formula & symmetry & case & method & remark & substitution energy E_sub [eV] \\
\hline
NbTe3 & - & Zr substituting for Nb in a sheet, 1 in 8 & r2SCAN & - & -1.20 \\
orthorhombic WHfSi & Pnma & point defect Co_Si, 1 out of 8 & PBEsol & - & 1.81 \\
trigonal SnNiY & P31m & point defect As_Sn, 1 out of 9 & HSE06 & - & -0.36 \\
cubic GaRh7 & Fm-3m & point defect In_Ga, 1 out of 4 & HSE06 & - & 0.77 \\
trigonal Sn4TaS6Se4 & P3m1 & point defect Sb_Sn (site 2 of 4), 1 out of 12 & HSE06+D3(BJ) & - & 1.40 \\
δ-strontium metasilicate & - & point defect K_Sr (site 3 of 3), 1 out of 6 & optPBE-vdW & doubtful: it includes the strain energy of another functional's geometry & 4.54 \\
tetragonal V2Se & P4/nmm & point defect Te_Se, 1 out of 8 & TM & doubtful: it includes the strain energy of another functional's geometry & 0.93 \\
rhombohedral Y3MgBa3Se8 & R-3m & point defect P_Se (6-fold site), 1 out of 16 & PBEsol & - & 0.90 \\
trigonal VNb4C2N3 & P3m1 & point defect Fe_V, 1 out of 4 & PBEsol & - & 1.67 \\
tetragonal AuInBaGe2 & I4mm & point defect Sn_Ge, 1 out of 10 & r2SCAN & - & -0.12 \\
Au3Sn2Sb2 & C2/m & Ag substituting for Au (7-fold site), 1 in 12 & r2SCAN & - & 0.48 \\
trigonal La3GeS2 & P-3m1 & point defect Bi_Ge, 1 out of 4 & r²SCAN+SOC & - & -0.22 \\
cubic Al12W & Im-3 & point defect Sr_W, 1 out of 4 & MACE-MPA-0 (machine-learned potential) & - & 3.87 \\
monoclinic Ga2In5AsSb6 & Cm & point defect Al_Ga (next to 1 As and 3 Sb), 1 out of 6 & PBEsol & - & -0.05 \\
tetragonal CrTa2B2 & P4/mbm & point defect C_B, 1 out of 12 & PBEsol & - & 1.17 \\
monoclinic AlScY2N4 & C2/m & point defect Ti_Y, 1 out of 8 & HSE06 & doubtful: it includes the strain energy of another functional's geometry & -0.04 \\
Zr3TiS8 & - & P substituting for S (next to 1 Ti and 2 Zr) in a sheet, 1 in 24 & BEEF-vdW & doubtful: it includes the strain energy of another functional's geometry & 2.58 \\
orthorhombic AgCNS & Pnnm & Se substituting for Ag, 1 in 8 & HSE06 & doubtful: it includes the strain energy of another functional's geometry & 2.29 \\
tetragonal AlCo3Y2Ge4 & P-4m2 & point defect Ga_Al, 1 out of 4 & SevenNet-l3i5 (machine-learned potential) & - & 0.35 \\
tetragonal HfCo2Si2 & I4/mmm & point defect Fe_Si, 1 out of 10 & PBEsol & - & 2.25 \\
monoclinic Al8Mn4Sc & C2/m & point defect Tl_Al (12-fold site), 1 out of 16 & optPBE-vdW & - & 2.49 \\
hexagonal AlIn2N3 & P6_3mc & point defect Ga_Al, 1 out of 8 & MACE-MPA-0 (machine-learned potential) & - & 1.57 \\
hexagonal NaBC & P6_3/mmc & point defect Ge_B, 1 out of 18 & PBEsol & - & 2.94 \\
monoclinic Zn5CdS3Se3 & Cm & point defect Al_Zn (site 3 of 5), 1 out of 15 & r²SCAN+D4 & - & 1.18 \\
trigonal ZnIr2Mg3Si2 & P3m1 & point defect Mn_Mg (next to 4 Ir, 4 Mg and 3 Si), 1 out of 12 & mBEEF & doubtful: it includes the strain energy of another functional's geometry & 0.35 \\
tetragonal NiYSi & I4_1md & point defect Cu_Ni, 1 out of 10 & TM & doubtful: it includes the strain energy of another functional's geometry & 0.42 \\
Hf4Zr3C3N4 & Cm & B substituting for C (site 2 of 3), 1 in 9 & SevenNet-l3i5 (machine-learned potential) & - & 0.77 \\
trigonal SnNbS3Se & P3m1 & point defect As_S (site 6 of 6), 1 out of 18 & HSE06+D3(BJ) & - & 1.51 \\
2H beta-gallium(II) selenide & - & point defect Nb_Ga, 1 out of 16 & rMS-RPBEl & doubtful: it includes the strain energy of another functional's geometry & 1.99 \\
Rb4PtAs2 & R-3m & P substituting for As, 1 in 8 & r2SCAN & - & 0.13 \\
rhombohedral SnGe2Si3N8 & R-3m & point defect P_N (next to 1 Ge and 3 Si), 1 out of 16 & HSE06 & - & 3.07 \\
Cu2ZnSnS4 & I-42m & Ru substituting for Zn, 1 in 5 & PBEsol & - & 2.40 \\